Calculated properties

Crystal & Symmetry & System & Method & Result \\
\hline
NaLiSb2Se4 & P21/m & 2 + 2 superlattice & r2SCAN & calculated density 4.817 g/cc; unit-cell parameter a 8.257 Å; lattice constant b 5.757 Å; unit-cell edge length c 8.548 Å; lattice angle β of the conventional cell 90.97 degrees; Li–neighbour distance averaged over the 6 closest atoms 2.961 Å \\
NiPdSiGe & No. 4 & periodic 2/2 multilayer & PBE & calculated density 7.625 g/cc; mean nearest-neighbour distance 2.385 Å; unit-cell parameter a 5.573 Å; lattice constant b 6.062 Å; unit-cell edge length c 6.854 Å; lattice angle β of the conventional cell 90.06 degrees \\